DFT results

SnSiGeO6 (P1), neutral O vacancy (site 5 of 6), 27-atom cell, from the pure elements / PBE / formation energy 2.56 eV
TiMo3S4Se4 (Pmm2, no. 25), neutral Mo antisite on the Se site (Mo_Se) (next to 2 Mo and 1 Ti), 24-atom cell, from the pure elements / rev-vdW-DF2 / formation energy 3.11 eV
Mn2SnMoO7 (Cm, no. 8), neutral O vacancy defect (Vac_O) (site 1 of 5), 33-atom cell, from the pure elements / rSCAN (remark: doubtful: it includes the strain energy of another functional's geometry) / formation energy 4.08 eV
Mg2GeSiN4 (Pc, no. 7), neutral N vacancy defect (Vac_N) (site 4 of 4), 32-atom cell, from the pure elements / MACE-MPA-0 (machine-learned potential) / formation energy 3.16 eV